[RPBE ΔSCF on r2SCAN+rVV10 geometries] bare Co(0001), surface Co atom (bonded to 9 Co, and to F of the adsorbate; level with the adsorbate-free surface's top heavy atom; one of 6 alike) beside the adsorbed product of the step WF5* → WF4* + F* (earlier: WF6 dissociates at its bond to F), coverage 1.19 per nm² (remark: its lab check passed, but had no case like this; its calibration, in a metal, may not carry over; the product may have lower forms; about the mean of a spin-split line): BE(Co 2p3/2) relative to the Fermi edge with single-line experimental calibration = 778.09 eV